DFT results

According to hybrid DFT (HSE06), Sb_Ge in YTaGe in P4/nmm, no. 129 (1/8 substitution) has a density of electronic states g(E) within roughly 0.4 eV on either side of the Fermi level of 0.625 states/eV per atom. According to DFT (PBEsol), Pb_Hf (site 1 of 2) in Hf₅TiN₆ in R32, no. 155 (1/20 substitution) has a density of electronic states g(E) within roughly 0.4 eV on either side of the Fermi level of 0.283 states/eV per atom.